DFT (r2SCAN) gives Ag2Pt2MgBa (Cmmm) a G of 31 GPa and a modulus of elasticity of 81 GPa.
r²SCAN+rVV10 gives AuCsO (Pnma) a G of 6 GPa and a modulus of elasticity of 16 GPa.
DFT (r2SCAN) gives TlBe2Pd5 (P4/mmm) a G of 53 GPa and a modulus of elasticity of 144 GPa.
DFT (r2SCAN) predicts that W4CrGaB2 (I4/mcm) has a G of 159 GPa and a modulus of elasticity of 403 GPa.
DFT (r2SCAN) predicts that ε-tantalum(III) nitride (P-62m) has a G of 199.2 GPa and a modulus of elasticity of 497 GPa. As measured, TaN (P-62m) has a Young's modulus of 575.65 GPa (ε, 293 K).
r²SCAN+rVV10 gives cadmium(II) telluride (P6422) a G of 18 GPa and a modulus of elasticity of 49 GPa. Experimentally, CdTe (F-43m) has a shear modulus of 14 GPa (polycrystal, 298 K) and a Young's modulus of 36.5 GPa (polycrystal, 298 K, hot-pressed Irtran).
r²SCAN+rVV10 predicts that MoVKO6 (P1) has a G of 18 GPa and a modulus of elasticity of 45 GPa.
r²SCAN+rVV10 gives matlockite-type lead fluoride iodide a G of 15 GPa and a modulus of elasticity of 37 GPa.